Calculated properties

transition-state theory on rev-vdW-DF2//r2SCAN+rVV10 gives the reaction Ru(tmm)(CO)3 → C7H5O3Ru* + H* (by C-H scission; Ru(tmm)(CO)3 = tricarbonyl(trimethylenemethane)ruthenium) at a full inhibitor layer of butanal (bound by butanal → C4H7O* + ½ H2; 3.8 per nm²) on pristine Ru(0001) (1.57 nm² surface unit cell, gas-phase pressure of 10 Pa) (remark: not checked against measurements; the inhibitors move aside, over an unknown barrier; with estimated vibrations) an Arrhenius activation energy of the surface reaction starting from the adsorbed state at 250 °C of 1.05 eV, a decadic logarithm of the rate coefficient in s⁻¹ for reaction out of the adsorbed state at 250 °C of 2.3, a log10(k_rev/s⁻¹) at 250 °C of 6.6 and a log10 of the reactive sticking probability at 250 °C of -11.3.